Calculations on BaSbAsO6 (P312) with PET-OMAD-S+D3(BJ) (machine-learned potential) yield a bulk modulus B of 104 GPa.

With DFT-LDA, we obtain for BeZnSn2As4 (I-42m) (remark: doubtful: it includes the strain energy of another functional's geometry) an E_form of -0.14 eV per atom.